Computed values

DFT-r2SCAN run on ZnNiBe6(11-20) slab in R-3m, 9.2 Å thick film finished: γ_surf = 1.79 J/m²
DFT-HSE06 run on CoCaS2O8 in C2/m finished: calculated maximum gap around the Fermi energy = 4.940 eV, calculated gap between the highest occupied and lowest unoccupied levels = 4.940 eV, largest on-site spin moment = 2.705 μ_B
r²SCAN+D3(BJ)+SOC run on Zr4NbAu3 in P4/mmm, Cd substituting for Au (8-fold site), 1 in 12 (remark: doubtful: it includes the strain energy of another functional's geometry) finished: ΔE_sub = 0.95 eV
DFT-PBEsol run on Cu4Ni3CoMo2Nb6 in Fmm2 (remark: doubtful: the cell and its end members may not have kept one structure) finished: ΔH_mix relative to Nb3MoCo2Cu2 (P4mm) and Nb3MoNi2Cu2 (P4mm) = 1.270 meV atom⁻¹